Computed values

Q: What does rSCAN give for monoclinic Cs$_{2}$NaLiGe$_{2}$F$_{12}$ (C2) (remark: doubtful: it includes the strain energy of another functional's geometry)?
A: The E$_{mix}$ (ref. CsLiGeF$_{6}$ and CsNaGeF$_{6}$, both P312) is 2.648 meV atom⁻¹.